Simulation summary

When BaSrHfSnO$_{6}$ (space group Pmmm, No. 47) is calculated with TPSS (remark: doubtful: it includes the strain energy of another functional's geometry), the formation energy is -2.91 eV per atom.

We ran r²SCAN on Pb$_{2}$TiMnO$_{6}$ (space group P4/mmm, No. 123) (remark: doubtful: it includes the strain energy of another functional's geometry) and found that its formation energy is -2.13 eV per atom.

When NbRe$_{3}$S$_{4}$Se$_{4}$ (space group Pm, No. 6) is calculated with PBE+D3(BJ), the formation energy is -0.61 eV per atom.

When cubic lanthanum oxide (space group Ia$\bar{3}$, No. 206) is calculated with GGA-PBE (remark: doubtful: it includes the strain energy of another functional's geometry), the formation energy is -3.42 eV per atom. In experiments on La2O3 (A-type, P-3m1), the formation enthalpy is -1793.7 kJ/mol (298 K).

We ran GGA-PBEsol on MgCu2-type SrAl$_{2}$ and found that its formation energy is -0.28 eV per atom.

We ran GGA-PBEsol on AuAg (space group Pm, No. 6) and found that its formation energy is -0.05 eV per atom. Experimentally, Ag0.5Au0.5 (alloy, Fm-3m) has a formation enthalpy of -0.95 kcal/mol (solid solution).

When BeSc$_{2}$P$_{2}$S (space group P$\bar{6}$m2, No. 187) is calculated with GGA-PBEsol, the formation energy is -0.93 eV per atom.

When Ag$_{2}$NiGeO$_{4}$ (space group Pmm2, No. 25) is calculated with GGA-PBEsol, the formation energy is -0.87 eV per atom.

We ran revPBE+D3(BJ) on Na$_{3}$Ag$_{2}$F$_{5}$ (space group R$\bar{3}$m, No. 166) and found that its formation energy is -2.14 eV per atom.

When zinc sulfide (ZnS) (space group P6$_{3}$mc, No. 186) (initialized in form 1 of P63mc) is calculated with rSCAN (remark: doubtful: it includes the strain energy of another functional's geometry), the formation energy is -0.99 eV per atom. Experiment gives ZnS (phase not stated) a formation enthalpy of -205.3 kJ/mol (298 K).

We ran optB88-vdW on Ta$_{2}$VRu$_{3}$Si$_{3}$ (space group Amm2, No. 38) (remark: doubtful: it includes the strain energy of another functional's geometry) and found that its formation energy is -0.48 eV per atom.

We ran GGA-PBE on Ga$_{2}$NBr (space group P3m1, No. 156) (remark: doubtful: it includes the strain energy of another functional's geometry) and found that its formation energy is -0.19 eV per atom.

When IrPt$_{3}$Si$_{4}$ (space group Pm, No. 6) is calculated with GGA-PBE, the formation energy is -0.68 eV per atom.

We ran PW91+SOC on Sn$_{2}$PbSi (space group P3m1, No. 156) (remark: doubtful: it includes the strain energy of another functional's geometry) and found that its formation energy is 0.25 eV per atom.

We ran PBE+D3(BJ) on ordered MoS$_{0.5}$Se$_{1.5}$ (space group P$\bar{3}$m1, No. 164) (P$\bar{3}$m1-ordered, unlike-pair fraction 20%) and found that its formation energy is -0.75 eV per atom.

We ran r²SCAN on YInAlN$_{3}$ (space group P$\bar{3}$m1, No. 164) (P$\bar{3}$m1-ordered, unlike-pair fraction 33%) and found that its formation energy is -0.92 eV per atom.

We ran SevenNet-l3i5 (machine-learned potential) on SrSnZr$_{2}$O$_{6}$ (space group Pmm2, No. 25) and found that its formation energy is -2.80 eV per atom.

When Eu$_{2}$NdCd$_{11}$ (space group Immm, No. 71) is calculated with PBE+U, the formation energy is -0.25 eV per atom.

When Hf$_{2}$CN (space group Fd$\bar{3}$m, No. 227) is calculated with PET-OMat-S (machine-learned potential), the formation energy is -1.47 eV per atom.

We ran TPSS on CdZn3Te4 (space group P-43m) (remark: doubtful: it includes the strain energy of another functional's geometry) and found that its formation energy is -0.39 eV per atom.

When In7N2P3As2 (space group Cm) is calculated with GGA-PBEsol, the formation energy is -0.05 eV per atom.

We ran GGA-PBE on Pb$_{2}$CGe (space group R3m, No. 160) and found that its formation energy is 0.44 eV per atom.

We ran GGA-PBE on CaPbHf2O6 (space group P4mm) (remark: doubtful: it includes the strain energy of another functional's geometry) and found that its formation energy is -2.90 eV per atom.

When Pb$_{2}$InSbO$_{6}$ (space group P4/mmm, No. 123) is calculated with GGA-PBEsol (remark: doubtful: it includes the strain energy of another functional's geometry), the formation energy is -1.35 eV per atom.

We ran rev-vdW-DF2 on TiNb$_{2}$Se$_{6}$ (space group R$\bar{3}$, No. 148) and found that its formation energy is -0.95 eV per atom.

When Lu$_{2}$F$_{3}$Cl$_{3}$ (space group P$\bar{6}$m2, No. 187) is calculated with PET-MAD-S 1.6 (machine-learned potential), the formation energy is -3.00 eV per atom.

We ran GGA-PBE on SnGeCO (space group P3m1, No. 156) (remark: doubtful: it includes the strain energy of another functional's geometry) and found that its formation energy is 0.18 eV per atom.

When InAl$_{2}$BSb$_{4}$ (space group P3m1, No. 156) is calculated with SCAN (remark: doubtful: it includes the strain energy of another functional's geometry), the formation energy is 0.13 eV per atom.

When Na$_{2}$TlBC$_{2}$ (space group P$\bar{6}$m2, No. 187) is calculated with GGA-PBEsol, the formation energy is 1.19 eV per atom.

When GeSb$_{2}$SeTe$_{3}$ (space group R3m, No. 160) is calculated with rev-vdW-DF2, the formation energy is -0.16 eV per atom.

When Ni$_{4}$Hg$_{3}$Si$_{3}$ (space group Pm, No. 6) is calculated with DFT-LDA, the formation energy is -0.18 eV per atom.

We ran r²SCAN on Sn4C3Ge (space group Amm2) and found that its formation energy is 0.77 eV per atom.